{"formula": "YPt2P2", "sg": "P4/nmm", "xc": "SevenNet-l3i5 (machine-learned potential)", "remark": "without LO-TO splitting", "highest optical phonon frequency at Γ [cm-1]": 329}
{"formula": "SrFeHgGa2", "sg": "P4/mmm", "xc": "SevenNet-0 (machine-learned potential)", "remark": "not the ground state", "formation enthalpy [eV atom⁻¹]": -0.23}
{"formula": "Sr3Bi2Se4Te2", "sg": "R-3m", "xc": "HSE06+D3(BJ)", "theoretical Eg [eV]": 1.07}
{"formula": "C12H24N2S2", "sg": "P-1", "case": "at 1.5 GPa", "xc": "HISS", "theoretical smallest valence-to-conduction band gap at the same k-point [eV]": 3.370, "hole conductivity effective mass (directional harmonic mean) [m₀]": 3.983}